Y<sub>2</sub>Co<sub>2</sub>Te (P-6m2, hexagonal) by LDA -> V/N 20.4 Å³/atom